(001) MgSn2O3 surface [Pnma], O-terminated, with MgSn beneath, from the bulk band edges by DFT-HSE06 => ionization energy 4.5 eV
(11-20) AlSiCN surface [P3m1], AlSiCN-terminated, with AlSiCN beneath, from the bulk band edges by DFT-HSE06 => ionization energy 6.2 eV
zinc-blende InSb [F-43m], (110) surface, ending in InSb over InSb, from the bulk band edges by DFT-HSE06 => ionization energy 4.8 eV; vs expt.: ionisation energy = 4.77 eV (single crystal, (110) face, 300 K, p-type, 5e14 cm-3, photoelectric emission)
(011) ferroelectric Sn2P2S6 surface, terminated by a half layer of Sn, with S beneath, from the bulk band edges by DFT-r2SCAN => ionization energy 5.5 eV
(001) LaEr3S6 surface [P21/m], S-terminated, with ErS beneath, from the bulk band edges by DFT-HSE06 (remark: 4f levels left out) => ionization energy 5.6 eV
Ta2O5 [Pbam], (100) surface, ending in O over Ta, from the bulk band edges by DFT-r2SCAN => ionization energy 7.3 eV
(11-1) TbNbO4 surface [C2/c], O-terminated, with Tb beneath, from the bulk band edges by DFT-HSE06 (remark: 4f levels left out) => ionization energy 6.6 eV
(20-3) SnC2O4 surface [C2/c], O-terminated, with C beneath, from the bulk band edges by r2SCAN+rVV10 => ionization energy 6.5 eV
(110) chalcopyrite MgGeSb2 surface, Sb-terminated, with MgGe beneath, from the bulk band edges by DFT-HSE06 => ionization energy 4.9 eV
(101) GaCrTeO6 surface [P42nm], O-terminated, with Cr beneath, from the bulk band edges by r2SCAN+U => ionization energy 6.3 eV
(111) CdSc2Se4 surface [Fd-3m], terminated by a half layer of Sc, with Cd beneath, from the bulk band edges by r2SCAN+rVV10 => ionization energy 5.1 eV
(11-1) FeRuO4 surface [P21/c], terminated by 0.25 O (out of O), with O beneath, from the bulk band edges by DFT-HSE06 => ionization energy 7.8 eV